DFT results

SevenNet-l3i5+D3(BJ) (machine-learned potential) run on GaAl2Sc3N6 (R3, #146), neutral Ga-on-Sc antisite, 24-atom simulation cell, with respect to the elemental phases finished: ΔEf = 2.15 eV
SevenNet-0 (machine-learned potential) run on Ni8TiGeSi6 (R3) finished: heat of formation = -0.50 eV per atom
PET-OMat-S (machine-learned potential) run on MoHfN2(11-20) (P-6m2, #187), 10.8 Å thick film finished: surface energy γ = 1.40 J m-2
r²SCAN run on ordered Ta0.5Nb0.5P (Pc, #7), Ge-for-P substitution (site 2 of 2), 1/16 substitution finished: lattice parameter along the a axis = 4.725 Å, lattice parameter b = 4.730 Å, lattice constant c = 6.182 Å, average distance from the dopant site to its 6 nearest neighbors = 2.591 Å, per-atom volume change ΔV/V0 = 0.742 %
GGA-PBEsol run on NiCoFe2 (I-4m2, #119) finished: theoretical band gap Eg = 0.00 eV
GGA-PBEsol run on indium monobismuthide(110) (F-43m, #216), 11.9 Å thick film (remark: doubtful) finished: DOS near EF (about ±0.2 eV) = 0.040 states/eV per atom
GGA-PBEsol run on SnPbSTe(100) (Pmmn, #59), 8.7 Å thick film finished: surface energy γ = 0.34 J m-2
MACE-MPA-0+D3(BJ) (machine-learned potential) run on magnesium orthotellurate (R-3, #148) finished: mean atomic volume = 11.1 Å³ per atom
SevenNet-l3i5 (machine-learned potential) run on B1 lead(II) selenide, neutral Se vacancy, 32-atom supercell, Se-rich conditions finished: ΔEf = 1.96 eV
GGA-PBEsol run on W2Ti(0001) (P-3m1, #164), 8.2 Å thick film finished: surface energy γ = 3.92 J m-2
PET-OMat-S (machine-learned potential) run on MoTaN2 (P-3m1, #164) finished: isotropic shear modulus μ (Hill approximation) = 205.5 GPa, Young's modulus E in the Hill approximation = 513.2 GPa, elastic constant C11 = 523.6 GPa, elastic constant C12 = 212.7 GPa, elastic constant C13 = 226.5 GPa, elastic constant C33 = 724.6 GPa
GGA-PBEsol run on PtCoO2 (R-3m), (11-20) surface, 8.4 Å film finished: DOS near EF (about ±0.2 eV) = 0.570 states/eV per atom, DOS spin polarization near EF = -19.53 %, max. atomic spin moment ms = 1.506 μB